1. MgTiO3 (C2/m, #12): DFT-r2SCAN average of the 4 shortest interatomic distances from the Ti site 1.825 Å
2. Ti2Zr4B3C (C2): DFT-r2SCAN average of the 4 shortest interatomic distances from the Ti site 2.239 Å
3. Ti2Ta2C3 (C2/m, #12): DFT-r2SCAN average of the 4 shortest interatomic distances from the Ti site 2.129 Å
4. TiSi4C5 (Cm, #8): DFT-PBEsol average of the 4 shortest interatomic distances from the Ti site 2.232 Å